Calculated properties

Q: What does PBEsol give for orthorhombic MnAu₂Sn₆ intermetallic (Immm, no. 71)?
A: The electronic density of states near the Fermi level (within about 0.2 eV) is 0.545 states/eV per atom, the spin polarization around the Fermi energy is -14.10 %, the G_H is 13.20 GPa, the Young's modulus (Voigt–Reuss–Hill average) is 37.23 GPa, the maximum atom-resolved spin moment is 2.876 μ_B and the ν_VRH is 0.410.

Q: What does r2SCAN give for MnFe3Ni8 (Fmmm)?
A: The atomic volume is 11.1 Å3/atom.

Q: What does r2SCAN give for a neutral Ta interstitial in LuTaO4 (P21/c) (48-atom cell, from the pure elements)?
A: The formation energy E_f is 5.25 eV.

Task: estimate the r2SCAN result for a (001)-oriented surface of lisiguangite (CuPtBiS₃) (film 6.2 angstroms in thickness).
Answer: surface energy σ 0.35 J/m²

Q: What does PET-OMat-S (machine-learned potential) give for tetragonal ZrTi₂Mn intermetallic (P4/mmm, no. 123)?
A: The elastic stiffness constant C44 is 28.51 GPa, the ν_VRH is 0.356, the longitudinal sound velocity v_l (polycrystalline) is 5.254 km/s, the isotropic aggregate V_S is 2.484 km/s and the Debye characteristic temperature from elastic data is 325.8 K.

Q: What does HISS give for the (110) surface of CaLaZnIn (F-43m) (5.3 Å film) (remark: doubtful: it includes the strain energy of another functional's geometry)?
A: The surface energy σ is 0.75 J/m².

Task: estimate the BEEF-vdW result for a neutral Mn-on-Rh antisite (Mn_Rh) (next to 6 Ga and 2 Mn) in trigonal MnRh₃Ga₂ intermetallic (P3̄m1, no. 164) (pure-element reservoirs, 36-atom supercell) (remark: doubtful: it includes the strain energy of another functional's geometry).
Answer: formation energy E_f 1.29 eV

Task: estimate the PBEsol result for the (100) surface of RaAgPoF (P4/nmm) (4.7 Å film).
Answer: theoretical bandgap 0.65 eV

Q: What does LDA give for a (010)-oriented film of Ca₂PtP (calcium platinum phosphide) (film thickness ~9 Å, plane indexed on the ordered lattice)?
A: The E_vac − E_F is 3.13 eV.

Task: estimate the TM result for the (010) surface of Ir2Si (Pnma) (6.0 Å film).
Answer: E_vac − E_F 5.10 eV

Task: estimate the Stillinger-Weber (force field) result for orthorhombic Hg₃SeTe₂ (Imm2, no. 44).
Answer: atomic volume 31.8 Å3/atom

Task: estimate the PBEsol result for monoclinic Cs₂PbSbH (P2₁/m, no. 11) (remark: doubtful: the gap is so narrow that the bands may be inverted).
Answer: electron effective mass 0.16 m0

Task: estimate the PBEsol result for hexagonal Zr₅Ge₄ (zirconium germanide) (P6₃/mcm, no. 193).
Answer: electronic density of states near the Fermi level (within about 0.4 eV) 0.523 states/eV per atom

Q: What does r2SCAN give for ScInCr2O8 (P-3m1) (remark: doubtful: two programs disagree under PBEsol)?
A: The formation energy per atom is -2.09 eV per atom.

Task: estimate the LDA result for a Cd-on-Ag substitution (Cd_Ag) (3-fold site) in trigonal Ag₅Pb₂O₆ (silver lead oxide) (P3̄1m, no. 162) (1 in every 10 substituted) (remark: doubtful: it includes the strain energy of another functional's geometry).
Answer: substitution energy E_sub -0.92 eV

Q: What does r²SCAN+D3(BJ) give for monoclinic V₅Se₂S₂ (001) (C2/m, no. 12) (film 19.3 angstroms in thickness)?
A: The E_vac − E_F is 3.72 eV.

Q: What does PBEsol give for a neutral Sr vacancy (V_Sr) in tetragonal Sr₂Pd₃AgBi₄ intermetallic (P4̄m2, no. 115) (pure-element reservoirs, 30-atom supercell)?
A: The formation energy E_f is 3.34 eV.

Task: estimate the SCAN result for a Si-on-As substitution (Si_As) (site 3 of 4) in orthorhombic Ga₆PAs₄Sb (Pmm2, no. 25) (1 in every 8 substituted) (remark: doubtful: it includes the strain energy of another functional's geometry).
Answer: substitution energy E_sub 1.51 eV

Q: What does PBEsol give for orthorhombic In₂Au₆SnSb (indium gold tin antimonide) (Pmm2, no. 25)?
A: The electronic density of states near the Fermi level (within about 0.4 eV) is 0.369 states/eV per atom.

Q: What does MACE-MPA-0 (machine-learned potential) give for tetragonal ScFe₄P₂ (scandium iron phosphide) (P4₂/mnm, no. 136)?
A: The atomic volume is 12.2 Å3/atom.

Task: estimate the HSE06 result for a (112̄0)-oriented surface of rhombohedral AuGaS₂ (gold gallium sulfide) (R3̄m, no. 166) (film 3.6 angstroms in thickness).
Answer: electron affinity (EA) 3.44 eV

Task: estimate the PBEsol result for a (110) film of DyAl (about 10 Å thick, with Lu for the outermost Dy).
Answer: mean nearest-neighbor separation 3.040 Å, separation of the outermost nuclei along the surface normal 7.718 Å and d_NN between a substituted site and the rest of the film 2.983 Å

Task: estimate the HSE06 result for a (010)-oriented surface of monoclinic Ca₂PdAu intermetallic (P2₁/m, no. 11) (film 6.7 angstroms in thickness).
Answer: theoretical bandgap 0.00 eV

Q: What does PBEsol give for the (101) surface of TaV4Mo5 (P4/mmm) (9.0 Å film)?
A: The surface energy σ is 3.26 J/m².

Q: What does r2SCAN give for a neutral Cl vacancy (4-fold site) in Sc4BBrCl4 (C2/m) (30-atom cell)?
A: The mean outward NN displacement Δr around the defect is -0.087 Å and the maximum atomic displacement in the host lattice is 0.108 Å.

Task: estimate the PET-OMat-S (machine-learned potential) result for Pb3S2Se (Immm) (remark: without LO-TO splitting).
Answer: highest-frequency Γ mode without LO–TO splitting 190 cm⁻¹

Q: What does r2SCAN give for orthorhombic Re₃MoO₁₂ (rhenium molybdenum oxide) (Pmmm, no. 47)?
A: The electronic density of states near the Fermi level (within about 0.4 eV) is 0.207 states/eV per atom.

Task: estimate the r²SCAN+SOC result for a (100)-oriented surface of orthorhombic PdAg₅ intermetallic (Cmmm, no. 65) (film 4.0 angstroms in thickness) (remark: doubtful).
Answer: electronic density of states near the Fermi level (within about 0.2 eV) 0.310 states/eV per atom

Task: estimate the PBEsol result for a (100)-oriented surface of tetragonal LaY₂In intermetallic (I4̄m2, no. 119) (film 4.8 angstroms in thickness).
Answer: surface energy σ 0.91 J/m²

Q: What does PBEsol give for a neutral Y self-interstitial (Yᵢ) in tetragonal Be₂Y₂SiO₇ (P4̄2₁m, no. 113) (pure-element reservoirs, 48-atom supercell)?
A: The formation energy E_f is 7.35 eV.

Task: estimate the PBEsol result for RuPdAs (F-43m).
Answer: electronic density of states near the Fermi level (within about 0.4 eV) 0.487 states/eV per atom

Task: estimate the HSE06 result for tetragonal ordered In₀.₅Ga₀.₅Sb (110) (I4̄2d, no. 122) (film 6.7 angstroms in thickness).
Answer: electron affinity (EA) 4.30 eV